Simulation summary

[r2SCAN+rVV10] TlAgSeCl6 (space group P312): ab-plane hole mass = 2.8 m₀, hole mass parallel to the c-axis = 1.7 m₀
[r2SCAN+U+rVV10] KMn2Cl6 (space group C2/m): hole effective mass along the b axis = 8.8 m₀, hole mass along an axis tilted 7° from [101] = 12 m₀, hole mass along an axis tilted 8° from [10−1] = 36 m₀
[r2SCAN+rVV10] Ru(HF2)F3 (space group C2/c): hole mass parallel to the c-axis = 2.7 m₀, hole effective mass along the b axis = 20 m₀
[DFT-r2SCAN] K2CdPH (space group P21/m): hole effective mass along the b axis = 0.21 m₀, hole mass parallel to the c-axis = 16 m₀
[DFT-r2SCAN] BiGa(SeO3)3 (space group P212121): hole effective mass along the a axis = 5.3 m₀, hole mass parallel to the c-axis = 7.7 m₀, hole effective mass along the b axis = 7.9 m₀
[r2SCAN+rVV10] RbTl2SF (space group P21/m): hole band mass in a direction inclined at 6° to [100] = 1.0 m₀, hole effective mass along the b axis = 1.7 m₀, hole mass 6° off the ab-plane normal = 2.3 m₀
[DFT-r2SCAN] Rb2F3 (space group Cmc21): hole effective mass along the b axis = 2.9 m₀
[r2SCAN+U] CuGaCrO4 (space group P4122): hole mass parallel to the c-axis = 4.3 m₀
[r2SCAN+rVV10] UIBr3 (space group C2/m): hole effective mass along the b axis = 8.4 m₀, hole effective mass along the a axis = 13 m₀
[DFT-r2SCAN] Na3Cr2TiSe6 (space group C2/m): hole band mass in a direction inclined at 13° to [100] = 0.64 m₀, hole effective mass along the b axis = 2.9 m₀, hole mass 13° off the ab-plane normal = 4.6 m₀
[DFT-r2SCAN] Pr2GaSbO7 (space group Imma): hole effective mass along the a axis = 2.5 m₀, hole effective mass along the b axis = 3.2 m₀, hole mass parallel to the c-axis = 6.7 m₀
[DFT-r2SCAN] CsTl2Sc3F12 (space group R-3m): ab-plane hole mass = 5.2 m₀, hole mass parallel to the c-axis = 2.5 m₀